Simulation summary

- TiB2 in P6/mmm, Mn on B's site, rich limits set by the pure elements or spontaneous vacancies, ignoring other compounds: PBEsol on r2SCAN geometries (remark: not checked against measurements; may not be converged with the cell's size) defect formation energy of dissolved Mn, Ti-rich chemical potentials, bulk Mn reference 4.36 eV, defect formation energy of dissolved Mn, B-rich chemical potentials, bulk Mn reference 6.05 eV
- moly disilicide in I4/mmm, no. 139, Co-on-Mo substitution, rich limits from the elemental reference phases or the onset of spontaneous vacancy formation, neglecting secondary compound phases: DFT (r2SCAN) (remark: not checked against measurements; may not be converged with the cell's size) defect formation energy of dissolved Co, Mo-rich chemical potentials, bulk Co reference 2.04 eV, defect formation energy of dissolved Co, Si-rich chemical potentials, bulk Co reference 0.63 eV
- titanium monosilicide in Pnma, no. 62, Ca-on-Si substitution, rich limits from the elemental reference phases or the onset of spontaneous vacancy formation, neglecting secondary compound phases: RPBE on r2SCAN geometries (remark: not checked against measurements) defect formation energy of dissolved Ca, Ti-rich chemical potentials, bulk Ca reference 3.48 eV, defect formation energy of dissolved Ca, Si-rich chemical potentials, bulk Ca reference 4.96 eV
- an extra Ag atom in organosilicate glass (SiCOH) with one methyl group to each Si, charge -1, Fermi level at mid-gap, mean over cells' lowest sites: r2SCAN+rVV10 on r2SCAN geometries (remark: not checked against measurements; the glass is a bond-switching model) incorporation energy with respect to bulk Ag 3.90 eV, formation energy with μ_Ag set to the energy of an isolated Ag atom 0.73 eV